Calculated properties

At the DFT (PBE) level, GeScSbTe4 (I-4m2) shows a calculated density of 5.706 g/cc, a ⟨d_NN⟩ of 2.954 Å, a cell length a of 6.027 Å, a c-axis length of 12.01 Å and a mean distance between the scandium site and the 6 closest atoms of 2.988 Å. According to DFT (r2SCAN), CaF2-type platinum dialuminide has a calculated density of 8.050 g/cc, a ⟨d_NN⟩ of 2.555 Å, a cell length a of 5.901 Å and a mean distance between the platinum site and the 8 closest atoms of 2.555 Å. As measured, it has a density of 7.963 g/cm³ (X-ray) and a = 5.91 Å (fluorite, 298 K). At the DFT (PBEsol) level, half-Heusler CoNbSb ((001) in-plane biaxial strain of +1.6%) shows a calculated density of 8.681 g/cc, a ⟨d_NN⟩ of 2.572 Å, a shortest bond length from Co to its first coordination sphere of 2.572 Å, a largest Co–ligand distance in the first coordination shell of 2.572 Å and a strain perpendicular to the (001) plane of -1.207 %. Measurements on unstrained CoNbSb (half-Heusler, F-43m) find a density of 8.866 g/cm³ (polycrystal, from lattice constant, hot pressed at 1100 C, X-ray density). At the DFT (PBE) level, rock-salt HfN (Fm-3m) shows a calculated density of 13.71 g/cc and a cell length a of 4.535 Å. Measurements on HfN (Fm-3m) find a density of 13.84 g/cm³ (cubic, theoretical) and a = 4.51 Å (cubic, combustion-synthesized powder). At the DFT (PBE) level, Zn7S6Se (R3m) shows a calculated density of 4.186 g/cc, a ⟨d_NN⟩ of 2.364 Å, a cell length a of 3.880 Å, a c-axis length of 66.55 Å and a mean distance between the zinc site and the 4 closest atoms of 2.377 Å. At the DFT (LDA) level, LaAlO3 (I4/mcm) (at 9 GPa) shows a calculated density of 7.011 g/cc, a ⟨d_NN⟩ of 1.985 Å and a closest interatomic contact involving aluminum of 1.854 Å. Measurements on LaAlO3 (perovskite, R-3c) at ambient pressure find a density of 6.532 g/cm³ (from unit-cell volume). At the DFT (PBEsol) level, low quartz (silica) shows a calculated density of 2.603 g/cc, a ⟨d_NN⟩ of 1.617 Å, a cell length a of 4.942 Å, a c-axis length of 5.434 Å and a closest interatomic contact involving silicon of 1.617 Å. As measured, it has a density of 2.655 g/cm³ (low quartz, 295 K, crystallographic) and a = 4.913, c = 5.405 Å (low quartz (α quartz)). At the PBE+D3(BJ) level, ZrP5 (Cmcm) shows a calculated density of 4.202 g/cc, a ⟨d_NN⟩ of 2.335 Å, a cell length a of 3.648 Å, a unit-cell parameter b of 9.531 Å, a c-axis length of 11.19 Å and an average distance from the P site to its first coordination shell of 2.523 Å. At the DFT (PBEsol) level, zinc-blende InP (F-43m) (-0.75% uniaxial strain along [110]) shows a calculated density of 4.782 g/cc, a ⟨d_NN⟩ of 2.541 Å, a shortest bond length from P to its first coordination sphere of 2.541 Å, a largest P–ligand distance in the first coordination shell of 2.545 Å and a mean ε_trans of 0.210 %. Experiment gives unstrained InP (F-43m) a density of 4.78 g/cm³ (single crystal, 298 K). At the DFT (r2SCAN) level, Sn2GeAs4 (P21/m) shows a calculated density of 4.711 g/cc, a ⟨d_NN⟩ of 2.539 Å, a cell length a of 10.77 Å, a unit-cell parameter b of 4.185 Å, a c-axis length of 10.86 Å and a β (conventional cell) of 118.5 degrees. At the PBE+D3(BJ) level, SnCuO2 (P4mm) (remark: doubtful) shows a calculated density of 5.716 g/cc and a c-axis length of 4.231 Å. At the DFT (PBE) level, VSiC2 (P3m1) shows a calculated density of 3.861 g/cc, a ⟨d_NN⟩ of 1.914 Å, a cell length a of 3.114 Å, a c-axis length of 15.83 Å and a mean distance between the vanadium site and the 4 closest atoms of 1.965 Å. At the DFT (PBE) level, cubic NaTaO3 (Pm-3m) (+3% uniaxial strain along [001]) shows a calculated density of 6.482 g/cc, a ⟨d_NN⟩ of 2.161 Å, a shortest bond length from Na to its first coordination sphere of 2.805 Å, a largest Na–ligand distance in the first coordination shell of 2.853 Å and a mean ε_trans of -0.393 %. When unstrained NaTaO3 (perovskite type, Pnma) is measured, the density is 7.119 g/cm³ (X-ray cell volume). According to r2SCAN+rVV10, PtO8ICl (R3) has a calculated density of 5.140 g/cc, a ⟨d_NN⟩ of 1.688 Å, a cell length a of 4.994 Å, a c-axis length of 21.79 Å and a mean distance between the platinum site and the 6 closest atoms of 2.082 Å. At the DFT (LDA) level, Ni3Mn (Pm-3m) ((110) in-plane biaxial strain of -1.6%) shows a calculated density of 9.473 g/cc, a ⟨d_NN⟩ of 2.405 Å, a shortest bond length from Ni to its first coordination sphere of 2.405 Å, a largest Ni–ligand distance in the first coordination shell of 2.476 Å and a strain perpendicular to the (110) plane of 1.294 %. At the DFT (PBE) level, Pb2ZrSnO6 (Fmm2) shows a calculated density of 8.222 g/cc and a ⟨d_NN⟩ of 2.161 Å.